First-principles data

ordered In$_{0.5}$Ga$_{0.5}$F$_3$ (R$\bar{3}$), 300 K / r2SCAN meta-GGA / median mean free path (MFP) of heat-conducting phonons 24 nm / median phonon group velocity (heat-carrying modes) 3.1 km s⁻¹ / median relaxation time τ of the heat carriers 8.0 ps
orthorhombic PdSi, 600 K / r2SCAN meta-GGA / median mean free path (MFP) of heat-conducting phonons 16 nm / median phonon group velocity (heat-carrying modes) 2.7 km s⁻¹ / median relaxation time τ of the heat carriers 5.5 ps
Ca2SnS4 (Pnma), at 600 K / r²SCAN+rVV10 / median mean free path (MFP) of heat-conducting phonons 28 nm / median phonon group velocity (heat-carrying modes) 2.2 km s⁻¹ / median relaxation time τ of the heat carriers 10 ps
wurtzite GaP, 600 K / r2SCAN meta-GGA / median mean free path (MFP) of heat-conducting phonons 400 nm / median phonon group velocity (heat-carrying modes) 3.2 km s⁻¹ / median relaxation time τ of the heat carriers 120 ps
MgMn$_2$Te$_4$ (Fd$\bar{3}$m), 300 K / r²SCAN+rVV10 / median mean free path (MFP) of heat-conducting phonons 46 nm / median phonon group velocity (heat-carrying modes) 1.6 km s⁻¹ / median relaxation time τ of the heat carriers 24 ps
MnInGaS$_4$ (R3m), 600 K / r²SCAN+rVV10 / median mean free path (MFP) of heat-conducting phonons 15 nm / median phonon group velocity (heat-carrying modes) 2.1 km s⁻¹ / median relaxation time τ of the heat carriers 6.6 ps
SmSI (R$\bar{3}$m), 300 K / r²SCAN+rVV10 / median mean free path (MFP) of heat-conducting phonons 20 nm / median phonon group velocity (heat-carrying modes) 1.5 km s⁻¹ / median relaxation time τ of the heat carriers 12 ps
YOF (Pnma), 300 K / r2SCAN meta-GGA / median mean free path (MFP) of heat-conducting phonons 15 nm / median phonon group velocity (heat-carrying modes) 3.1 km s⁻¹ / median relaxation time τ of the heat carriers 5.2 ps
Mg$_3$B$_7$O$_{13}$F boracite, 600 K / r2SCAN meta-GGA / median mean free path (MFP) of heat-conducting phonons 36 nm / median phonon group velocity (heat-carrying modes) 5.4 km s⁻¹ / median relaxation time τ of the heat carriers 6.3 ps
NaHoS$_2$ (R$\bar{3}$m), 300 K / r2SCAN meta-GGA / median mean free path (MFP) of heat-conducting phonons 21 nm / median phonon group velocity (heat-carrying modes) 2.3 km s⁻¹ / median relaxation time τ of the heat carriers 9.1 ps
YScO$_3$ (Ibca), 300 K / r2SCAN meta-GGA / median mean free path (MFP) of heat-conducting phonons 57 nm / median phonon group velocity (heat-carrying modes) 3.7 km s⁻¹ / median relaxation time τ of the heat carriers 13 ps
Ruddlesden-Popper SrLa$_2$Al$_2$O$_7$, 600 K / r2SCAN meta-GGA / median mean free path (MFP) of heat-conducting phonons 4.0 nm / median phonon group velocity (heat-carrying modes) 3.5 km s⁻¹ / median relaxation time τ of the heat carriers 1.6 ps
Cs$_2$LiNbS$_4$ (P$\bar{1}$), 300 K / r²SCAN+rVV10 / median mean free path (MFP) of heat-conducting phonons 13 nm / median phonon group velocity (heat-carrying modes) 1.6 km s⁻¹ / median relaxation time τ of the heat carriers 7.0 ps
Ba2Ti4O9F2 (C2/m), at 300 K / r2SCAN meta-GGA / median mean free path (MFP) of heat-conducting phonons 22 nm / median phonon group velocity (heat-carrying modes) 3.0 km s⁻¹ / median relaxation time τ of the heat carriers 7.1 ps
IrSe$_2$F (C2/m), 600 K / r2SCAN meta-GGA / median mean free path (MFP) of heat-conducting phonons 36 nm / median phonon group velocity (heat-carrying modes) 2.2 km s⁻¹ / median relaxation time τ of the heat carriers 15 ps
Sr$_2$MgAs$_2$ (Cmc2$_1$), 300 K / r²SCAN+rVV10 / median mean free path (MFP) of heat-conducting phonons 31 nm / median phonon group velocity (heat-carrying modes) 2.2 km s⁻¹ / median relaxation time τ of the heat carriers 12 ps
AgScCr$_2$O$_8$ (I$\bar{4}$m2), 300 K / r2SCAN meta-GGA / median mean free path (MFP) of heat-conducting phonons 4.2 nm / median phonon group velocity (heat-carrying modes) 2.5 km s⁻¹ / median relaxation time τ of the heat carriers 1.5 ps
Ca2Ge3O8 (C2/m), at 600 K / r2SCAN meta-GGA / median mean free path (MFP) of heat-conducting phonons 19 nm / median phonon group velocity (heat-carrying modes) 4.0 km s⁻¹ / median relaxation time τ of the heat carriers 3.6 ps
KPO$_2$NH (R$\bar{3}$), 300 K / r2SCAN meta-GGA / median mean free path (MFP) of heat-conducting phonons 8.0 nm / median phonon group velocity (heat-carrying modes) 2.6 km s⁻¹ / median relaxation time τ of the heat carriers 3.0 ps
NiAu$_2$GeO$_4$ (P2/m), 300 K / r²SCAN+U / median mean free path (MFP) of heat-conducting phonons 66 nm / median phonon group velocity (heat-carrying modes) 2.8 km s⁻¹ / median relaxation time τ of the heat carriers 27 ps
Cu2HgGeSe3S (Cm), at 300 K / r2SCAN meta-GGA / median mean free path (MFP) of heat-conducting phonons 77 nm / median phonon group velocity (heat-carrying modes) 1.8 km s⁻¹ / median relaxation time τ of the heat carriers 40 ps
AlPoBr (P2$_1$/c), 300 K / r²SCAN+rVV10 / median mean free path (MFP) of heat-conducting phonons 15 nm / median phonon group velocity (heat-carrying modes) 1.3 km s⁻¹ / median relaxation time τ of the heat carriers 11 ps
β-LaB$_5$O$_9$, 300 K / r2SCAN meta-GGA / median mean free path (MFP) of heat-conducting phonons 39 nm / median phonon group velocity (heat-carrying modes) 3.1 km s⁻¹ / median relaxation time τ of the heat carriers 10 ps
LaMnSbO (P4/nmm), 600 K / r2SCAN meta-GGA / median mean free path (MFP) of heat-conducting phonons 16 nm / median phonon group velocity (heat-carrying modes) 2.1 km s⁻¹ / median relaxation time τ of the heat carriers 7.6 ps